Computed values

| crystal | space group | system | theory | remark | result |
|---|---|---|---|---|---|
| TiI4 on am-SiO2 with a surface OH concentration of 4.1×10¹⁴ cm⁻² | - | non-dissociative adsorption, θ = 0.69 nm⁻² | r2SCAN+rVV10 | one small patch, and a learned potential made the glass; the surface is metastable, as it has a lower form | E_def(surface) 0.61 eV; ΔE_def of the adsorbate 1.19 eV; adsorbate-surface interaction energy relative to the deformed fragments -2.61 eV; non-local dispersion part of the adsorption energy -0.53 eV; ΔZPVE upon adsorption 0.01 eV; maximum harmonic frequency of the adsorbate 313 cm-1 |
| surface reaction cyclo[C(CH3)(NCH3)N(CH3)Si](a) → SiC(CH3)(NCH3)2(a) on the Ru(10-11) facet | - | - | rev-vdW-DF2 | not checked against measurements; a pose with a barely broken bond is lower | energy of reaction with all species adsorbed separately 0.65 eV |
| oxygen vacancy in Ru(0001)/amorphous Al2O3/Ru(0001) capacitor stack | - | 2.1 Å from the terminating plane of the electrode at interface 1, local bonding 2 Al + 1 Ru, density per area 10.5×10¹³ cm⁻² | DFT-PBEsol | one site in one model; not checked against measurements | E^f at EF of the metal electrode, vs. O2 molecules 3.68 eV; ΔE(O at this site → O interstitial inside the metal electrode), negative if downhill 4.55 eV; energy change on moving this site's O atom to the closer interface (negative if energetically favorable) 0.72 eV |
| titanium monosilicide | Pnma | randomly distributed Si_Ti substitutional defects, concentration 12% on the titanium sublattice, 6.2 per 100 sites overall | DFT-PBEsol | many defects may have changed form on relaxing | minimum interatomic distance r_min for Ti-Ti pairs 3.03 Å; shortest Ti–Si distance 2.46 Å; minimum interatomic distance r_min for Si-Si pairs 2.26 Å |